Q: What does DFT-LDA give for C8Si5Ta3 (space group P3m1, no. 156)?
A: The N(E) within ~0.4 eV of EF is 0.314 states/eV per atom.

Q: What does DFT (r2SCAN) give for an In_Nb^0 center in InMg2NbRh4 (space group P4/mmm, no. 123) (supercell size: 32 atoms, reference: pure elements)?
A: The E_f is -0.2 eV.

Q: What does DFT (PBEsol) give for a slab model of the (11-20) surface of F2TlV (roughly 10 angstroms thick, using the ordered phase's crystallographic axes, outermost thallium atoms replaced by gallium)?
A: The largest single-site spin moment (m_max) is 2.331 μ_B.

Q: What does vdW-DF-C09 give for a Sr_Mo center in D019 Ir3Mo (sublattice concentration 1/6) (remark: doubtful: it includes the strain energy of another functional's geometry)?
A: The energy of substitution is 3.0 eV.

Q: What does hybrid DFT (HSE06) give for Cd substituting for Li in Li2LaAlO4 (space group I-42m) (1 in 8)?
A: The energy of substitution is 5.0 eV.

Q: What does PBEsol+U give for a (001)-oriented Br2Cr surface (space group P4_2/mnm, no. 136) (film 9.4 angstroms in thickness)?
A: The ionisation energy is 5.8 eV.

Task: estimate the WC result for a neutral N interstitial in CaFe2Al3 (space group Cmcm) (24-atom cell).
Answer: N(E) within ~0.4 eV of EF 0.611 states/eV per atom, spin polarization ratio near the Fermi energy -22.83 %, total spin magnetic moment of the cell 10.19 μ_B and largest single-site spin moment (m_max) 1.402 μ_B

Q: What does r²SCAN+SOC give for a (001)-oriented Pd5Se2 surface (space group C2/c, no. 15) (film 13.6 angstroms in thickness) (remark: doubtful: it includes the strain energy of another functional's geometry)?
A: The surface energy γ is 0.9 J m⁻².

Q: What does SevenNet-l3i5 (machine-learned potential) give for wolframite-type ScNbO4 (space group P2/c)?
A: The ΔHf is -3.0 eV/atom.

Task: estimate the DFT (PBEsol) result for a Sb_Si center in O3SiSr (space group Pna2_1, no. 33) (sublattice concentration 1/8).
Answer: total spin magnetic moment of the cell 1 μ_B and largest single-site spin moment (m_max) 0.255 μ_B

Q: What does DFT (PBEsol) give for CoS2Ti6 (space group P-62m, no. 189)?
A: The lattice parameter a is 6.670 Å, the lattice constant c is 3.265 Å, the volumetric mass density is 5.416 g/cc, the mean distance to the closest neighbouring atom is 2.469 Å and the shortest interatomic distance is 2.354 Å.

Q: What does r²SCAN+rVV10+SOC give for a (10-10)-oriented AuBa6Pt2 surface (space group P-31m, no. 162) (film 6.8 angstroms in thickness)?
A: The N(E) within ~0.2 eV of EF is 0.792 states/eV per atom.